compound  symmetry  system  functional  result  measured
Cu₂Te  P-3m1, No. 164  -  HSE06  average volume per atom 21.1 Å^3/atom  -
GdPbPdRh₃  R3m, No. 160  -  r²SCAN  formation energy -0.29 eV atom⁻¹  -
F₇Mn₂Rb₃  I4/mmm, No. 139  -  r2SCAN+U  theoretical band gap 4.15 eV  -
CaNiO₆Te  P312, No. 149  -  r2SCAN+U  average volume per atom 12.2 Å^3/atom  -
AuBiK₂  Cmcm, No. 63  -  r2SCAN+rVV10  net magnetization 0.00 μB per atom  -
CsRb2KS4  P31m  -  G0W0 from HSE06  lowest direct QP gap from one-shot GW starting from HSE06 4.27 eV; excess of the smallest direct quasiparticle bandgap over the fundamental one in one-shot GW from HSE06 0.00 eV  -
Mn₄NNa₄P₃  Pmmn, No. 59  -  r²SCAN  net magnetization 0.00 μB per atom  -
ClCu₂FeS₂  I-4m2, No. 119  -  r²SCAN  formation energy -0.57 eV atom⁻¹  -
CrF₂  P2₁/c, No. 14  -  r2SCAN+rVV10  formation energy -2.71 eV atom⁻¹  formation enthalpy -2.69 eV/atom (298 K)
CuHfNi₄  F-43m, No. 216  -  r²SCAN  formation energy -0.35 eV atom⁻¹  -
AlMo4S8  F-43m  -  GGA-PBE  formation energy -0.85 eV atom⁻¹  -
zircon-type O₄SiZr  -  -  diffusion Monte Carlo on cohesion (with LDA's fixed nodes, against r2SCAN)  change in cohesive energy on going from DFT to diffusion QMC 0.08 eV atom⁻¹  -
PbSrY  I4/mmm, No. 139  NSP calculation  r²SCAN  calculated density 6.06 g/cm^3; atomisation energy per atom 3.57 eV atom⁻¹; Fermi-level density of states 0.36 per eV per atom  -
MgIn3  Pmmn  -  GGA-PBE  formation energy -0.03 eV atom⁻¹  -
CrMn₃O₈Zn₂  C2/m, No. 12  -  r2SCAN+rVV10  calculated density 5.40 g/cm^3; energy above the convex hull of competing phases 31 meV atom⁻¹; atomisation energy per atom 4.95 eV atom⁻¹; Fermi-level density of states 0.03 per eV per atom  -
RaThBr6  C2/c  -  r2SCAN+rVV10  calculated density 5.21 g/cm^3; atomisation energy per atom 4.24 eV atom⁻¹  -